First-principles data

Mo(110) with adsorbed Mo(CH₂CHCH₂)(CO) was studied in RPBE//rev-vdW-DF2 (remark: the same calculation in rev-vdW-DF2 missed its lab check), where its formation energy ΔE_f with respect to solid molybdenum and gaseous CH₄, H₂O and H₂ equals 4.22 eV.
Within HSE06, interstitial Cl in amorphous InGaZnO4 of low density (5.53 g/cm³) (mean over sites, Fermi level at the conduction band minimum, against ½Cl2) (remark: a learned potential made the glass; not checked against measurements) is found to have a formation energy in charge state -1 of -1.06 eV.
SiCl adsorbed on Ru(0001) with an Si precoverage of 15.7 nm⁻² (cell cross-section 1.02 nm^2) was studied in RPBE//rev-vdW-DF2 (remark: the same calculation in rev-vdW-DF2 missed its lab check on clean surfaces; the layer is metastable), where its ΔE_f (vs. SiH₄(g), HCl(g), H₂(g)) equals -1.25 eV and its shift in adsorption energy vs. the clean surface (positive if weaker) equals 0.85 eV.